First-principles data

According to MACE-MPA-0 (machine-learned potential), a sheet of HfVSe4 (+2% biaxial strain in its plane) has an energy difference ΔE with respect to the unstrained lattice of 5.713 meV atom⁻¹ and a mean in-plane 2D stress (positive = tensile) of 1.159 N/m. At the PET-OMAD-S (machine-learned potential) level, trigonal W3Ta2C2N3 in No. 156 ((0001) biaxial strain, ε = +0.5%) shows an energy difference ΔE with respect to the unstrained lattice of 1.118 meV atom⁻¹ and a direction-averaged in-plane stress σip (positive for tension) of 3.408 GPa. At the PET-OMat-S (machine-learned potential) level, cubic TaKO3 in No. 221 (-3.6% biaxial strain parallel to (001), zero out-of-plane strain) shows an energy difference ΔE with respect to the unstrained lattice of 58.03 meV atom⁻¹ and a direction-averaged in-plane stress σip (positive for tension) of -21.91 GPa. According to rigid-ion Morse (force field), tetragonal SnTiCaSrO6 in No. 82 ((100) biaxial strain, ε = -1.5%) has an energy difference ΔE with respect to the unstrained lattice of 5.839 meV atom⁻¹ and a direction-averaged in-plane stress σip (positive for tension) of -5.180 GPa. According to PET-OMAD-S (machine-learned potential), SrPbTi2O6 in P4/mmm (+2.4% biaxial strain in the (001) plane) has an energy difference ΔE with respect to the unstrained lattice of 13.77 meV atom⁻¹ and a direction-averaged in-plane stress σip (positive for tension) of 7.411 GPa. According to DFT (PBEsol), monoclinic NiFe4 in No. 12 ((100) biaxial strain, ε = +3%) (remark: doubtful: it includes the strain energy of another functional's geometry) has an energy difference ΔE with respect to the unstrained lattice of 21.99 meV atom⁻¹. According to rSCAN, orthorhombic Sn2Cu2AuAg3 in No. 38 ((001) biaxial strain, ε = -1.5%) (remark: doubtful) has an energy difference ΔE with respect to the unstrained lattice of 1.985 meV atom⁻¹. At the PET-OMat-S (machine-learned potential) level, monoclinic GaAlSc4N6 in No. 12 ((001) biaxial strain, ε = +1.6%) shows an energy difference ΔE with respect to the unstrained lattice of 7.832 meV atom⁻¹ and a direction-averaged in-plane stress σip (positive for tension) of 7.083 GPa. According to SevenNet-0 (machine-learned potential), orthorhombic WBi2O6 in No. 41 (under uniaxial strain of -0.8% in the [001] direction) has an energy difference ΔE with respect to the unstrained lattice of 0.360 meV atom⁻¹ and a uniaxial stress (+ tensile, − compressive) of -1.009 GPa. At the DFT (PBEsol) level, a 2D form of ZrPbBr6 (biaxial in-plane strain ε = +1.5%) shows an energy difference ΔE with respect to the unstrained lattice of 1.212 meV atom⁻¹ and a mean in-plane 2D stress (positive = tensile) of 0.234 N/m. According to DFT-LDA, orthorhombic Cu7Ag2NiPt2 in No. 25 (+2% biaxial strain parallel to (001), zero out-of-plane strain) (remark: doubtful) has an energy difference ΔE with respect to the unstrained lattice of 12.09 meV atom⁻¹. At the r2SCAN meta-GGA level, rhombohedral SnCdO3 in No. 155 ((0001) biaxial strain, ε = +1.5%) shows an energy difference ΔE with respect to the unstrained lattice of 5.547 meV atom⁻¹ and a direction-averaged in-plane stress σip (positive for tension) of 4.552 GPa.